Calculated properties

According to ωB97M-V/SMD//B3LYP-D4, Si-H bond oxidation by aqueous HO<sub>2</sub>⁻ (SiGe cluster model SiH(GeH<sub>3</sub>)(OH)-H) (3 further explicit waters, etchant at 1 mol/L, multistep oxidation) (remark: this method missed its lab check; probably too high, as this functional overestimates saddles with a long O-O bond) has a free energy of the second transition state (H–O bond forming, Si–H and O–O bonds breaking, hydrogen transfer) with respect to the isolated reactants at 25 °C of 52.3 kJ/mol.
At the r2SCAN-D4/SMD//B3LYP-D4 level, aqueous-phase scission of the germanium–oxygen bond in Ge(SiH<sub>3</sub>)<sub>3</sub>-OH (a molecular model for SiGe) by HCl (3 further explicit waters, etchant at 1 mol/L, its parts already together, associative path) (remark: this method missed its lab check; no saddle was found, so a constrained structure stands in for it) shows a ΔG‡(TS2) with respect to the separated reactants for Ge–O bond scission at 25 °C of 4.4 kJ/mol.
At the ωB97M-V/C-PCM//B3LYP-D4 level, the aqueous cleavage of the Si-Sb bond of Si(OH)3-SbH2 (a cluster model of antimony-doped silicon) by F⁻ (3 further explicit waters, etchant at 1 mol/L, associative path) (remark: this method missed its lab check; no saddle was found, so a constrained structure stands in for it) shows a ΔG‡(TS2) with respect to the separated reactants for Si–Sb bond scission at 25 °C of 5.4 kJ/mol.
According to r2SCAN-D4/SMD//B3LYP-D4, the aqueous cleavage of the Si-H bond of SiH(CH3)2-H (a cluster model of hydrogen-rich SiC or SiCO) by F⁻ (3 further explicit waters, etchant at 1 mol/L, associative path) (remark: this method missed its lab check; in ωB97M-V/SMD it lies below a neighboring minimum, so is no barrier from that side) has a ΔG‡(TS2) with respect to the separated reactants for Si–H bond scission at 25 °C of 85.2 kJ/mol.